DFT results

crystal; space group; system; method; remark; result
FeLaSi2; Cmcm; -; SCAN+rVV10; -; density of states within about 0.2 eV of the Fermi level 0.514 states/eV per atom
Co3Ni2 (10-11) surface; R-3m; slab thickness = 8.5 Å; LDA; -; "density of states within about 0.2 eV of the Fermi level 1.228 states/eV per atom; spin polarisation near the Fermi level -72.50 %; largest spin moment on one atom 1.831 μB"
Ti3Pd3Ge2Si; P-62m; (10-10) surface, 17.0 Å film; HSE06; -; density of states within about 0.2 eV of the Fermi level 0.359 states/eV per atom
As2GaY6; -; (10-10) surface slab, thickness t ≈ 14 Å (ordered-cell indices), Lu substitution at the outermost Y sites; r²SCAN; -; density of states within about 0.2 eV of the Fermi level 1.058 states/eV per atom
AuPdSn (110) surface; I4mm; slab thickness = 12.5 Å; HSE12s; -; density of states within about 0.2 eV of the Fermi level 0.245 states/eV per atom
Al3CoNi2Ru2 (11-20) surface; R3m; slab thickness = 4.1 Å; HSE06; -; "density of states within about 0.2 eV of the Fermi level 0.237 states/eV per atom; spin polarisation near the Fermi level 12.06 %; largest spin moment on one atom 2.276 μB"
Fe2Ge2Np (100) surface; I4/mmm; slab thickness = 4.0 Å; GGA-PBEsol; doubtful; "density of states within about 0.2 eV of the Fermi level 1.015 states/eV per atom; spin polarisation near the Fermi level 46.37 %"
Mg3RhSc4 (110) surface; P4/mmm; slab thickness = 11.5 Å; r2SCAN+D3(BJ)-ATM; doubtful: the cells may be in different spin or electronic states, so their differences needn't come from the stated change; "density of states within about 0.2 eV of the Fermi level 0.795 states/eV per atom; spin polarisation near the Fermi level -0.51 %"
Au3CuIn; Pmmn; (100) surface, 8.3 Å film; r2SCAN+SOC; doubtful; density of states within about 0.2 eV of the Fermi level 0.358 states/eV per atom
Ag4Ti (100) surface; I4/m; slab thickness = 12.8 Å; vdW-DF-cx; doubtful: the average over energy may be far from the value at the Fermi level itself, and can even change the other way; density of states within about 0.2 eV of the Fermi level 0.717 states/eV per atom
RuCuGa2; P4/mmm; -; LDA (VWN); -; "density of states within about 0.2 eV of the Fermi level 0.309 states/eV per atom; mean Fermi velocity 6.326 10⁵ m/s"
Co3Fe3Ni2Pt2 (110) surface; P4mm; slab thickness = 5.9 Å; GGA-PBEsol; -; "density of states within about 0.2 eV of the Fermi level 1.116 states/eV per atom; spin polarisation near the Fermi level -49.45 %; largest spin moment on one atom 2.959 μB"
Mn3Nb2Ta (110) surface; P4/mmm; slab thickness = 6.4 Å; HSE06; -; "density of states within about 0.2 eV of the Fermi level 0.509 states/eV per atom; spin polarisation near the Fermi level -20.81 %; largest spin moment on one atom 3.635 μB"
RhSrZn (100) surface; P4/nmm; slab thickness = 4.5 Å; HSE06; doubtful; density of states within about 0.2 eV of the Fermi level 0.417 states/eV per atom
B4CrTa; P6/mmm; -; GGA-PBEsol; -; "density of states within about 0.2 eV of the Fermi level 0.476 states/eV per atom; spin polarisation near the Fermi level 41.30 %; largest spin moment on one atom 1.648 μB"
As2IrLaRh; P4/nmm; -; rev-vdW-DF2; -; density of states within about 0.2 eV of the Fermi level 0.674 states/eV per atom